First-principles data

CuO3Sr2 (space group Immm), +2.4% (001) biaxial strain | GGA-PBEsol | lowest zone-center optical phonon frequency (negative if imaginary) 115.9 cm-1
O6SnTiZn2 (space group R3), lattice parameters set to Zn2HfSnO6 values | SevenNet-0+D3(BJ) (machine-learned potential) | lowest zone-center optical phonon frequency (negative if imaginary) 83.11 cm-1
HfIn2 (space group P4/mmm) | HSEsol | lowest zone-center optical phonon frequency (negative if imaginary) 66.52 cm-1
AlN3Sc2 (space group I4/mmm), under uniaxial strain of +2.25% in the [001] direction | PET-MAD-S 1.6 (machine-learned potential) | lowest zone-center optical phonon frequency (negative if imaginary) 122.9 cm-1
CaSSeZn (space group Pmm2) | r²SCAN | lowest zone-center optical phonon frequency (negative if imaginary) 64.29 cm-1
AsIn4N3 (space group P3m1), under uniaxial strain of -1.2% in the [0001] direction | PET-OMat-S (machine-learned potential) | lowest zone-center optical phonon frequency (negative if imaginary) 37.54 cm-1
AlCu2Ta (space group P4/mmm) | GGA-PBEsol | lowest zone-center optical phonon frequency (negative if imaginary) 131.2 cm-1 | phonon-limited basal-plane resistivity at 300 K 35.79 micro-ohm cm | ρph(300 K) along c 22.69 micro-ohm cm | e-ph coupling constant 0.453 | electron mean free path (EMFP) at 300 K 4.132 nm
CaLiLuS3 (space group C2/m) | PET-MAD-S 1.6 (machine-learned potential) | lowest zone-center optical phonon frequency (negative if imaginary) 73.56 cm-1